First-principles data

Task: estimate the HSE06 hybrid DFT result for Cs2AuAs (Cmcm, orthorhombic) ((001) biaxial strain, ε∥ = +1.5%, ε⊥ = 0).
Answer: computed smallest direct gap 1.617 eV